transition-state theory on ωB97M-V//r²SCAN+rVV10 predicts that the etch step (*Si)3SiH + NH3(g) → (*Si)2SiH(NH2) + *SiH (NH3 breaking the Si-Si back bond) on H-terminated Si(111) with one H per top-layer Si atom (1.15 nm² supercell) (remark: r2SCAN+rVV10 missed its lab check on barriers) has a log10 of the gas-surface reaction rate per open site in s⁻¹ at 1 Torr and 25 °C, gas phase as the initial state of -26.8, a log10 of the gas-surface reaction rate per open site in s⁻¹ at 1 Torr and 250 °C, gas phase as the initial state of -14.3, a log10 of the gas-surface reaction rate per open site in s⁻¹ at 1 Torr and 600 °C, gas phase as the initial state of -7.4 and a common logarithm of the elementary-step rate constant in s⁻¹ at 25 °C, referenced to the adsorbed state of -20.2.

transition-state theory on HSE06-D3(BJ)//r²SCAN+rVV10 gives the reaction O-H* + Si2H6 → O-SiH2(SiH3)* + H2 (first ligand exchange) on α-cristobalite SiO2(101) surface with 4.9 single silanol groups/nm² (cell area 1.63 nm²) (remark: r2SCAN+rVV10 missed its lab check on barriers) a common logarithm of the reaction rate in s⁻¹ per open site under 1 Torr of reactant gas at 100 °C of -15.1, a common logarithm of the reaction rate in s⁻¹ per open site under 1 Torr of reactant gas at 200 °C of -11.6, a common logarithm of the reaction rate in s⁻¹ per open site under 1 Torr of reactant gas at 300 °C of -9.3, a common logarithm of the reaction rate in s⁻¹ per open site under 1 Torr of reactant gas at 400 °C of -7.7, a decadic logarithm of the unimolecular rate constant (s⁻¹) for reaction of the adsorbed complex at 100 °C of -10.0 and a decadic logarithm of the unimolecular rate constant (s⁻¹) for reaction of the adsorbed complex at 200 °C of -5.5.